stannite Cu2HgSnSe4 in I-42m, dilute Zn solute
functional: DFT (r2SCAN)
remark: it replaces Hg; with a chemical potential of -0.16 eV for the replaced atom
dissolution energy from the elemental solute: -1.20 eV